Simulation summary

Compound  Case  Theory  Remark  Result
reaction SiCl* → Cl* + Si* on Si-terminated NiSi2(111) precovered with 15.6 Si per nm²  simulation cell of 1.15 nm² in the surface plane  r2SCAN+rVV10//rev-vdW-DF2  the same calculation in rev-vdW-DF2 missed its lab check on clean surfaces' barriers; the surface itself rearranges; the barrier may be too high, as the path starts above the reactants' lowest state  E_TS − E_IS, with the adsorbed reactant as initial state 0.97 eV; reverse E_a relative to isolated adsorbed products 0.76 eV
bare Ta(110)  ordered monolayer of the thiol C11H22S (R-SH → RS* + ½ H2, R = undec-10-enyl), 3.72 molecules per nm², 2 per cell  rev-vdW-DF2  not checked against measurements  energy change per molecule on reaction of the gas with the uncoated surface (negative if energy is released) -3.63 eV; area-normalised energy of reaction between the uncoated substrate and the vapour (negative when exothermic) -13.5 eV/nm²; work function of the unfunctionalized surface 5.02 eV